Simulation summary

Task: estimate the GGA-PBEsol result for Mg₂Sc₂Y in Cmcm.
Answer: V/N 24 Å3/atom